DFT results

We ran PET-OMat-S (machine-learned potential) on ordered Hf$_{0.5}$Zr$_{0.5}$C [Imma, #74] and found that its V/N is 13 Å³/atom.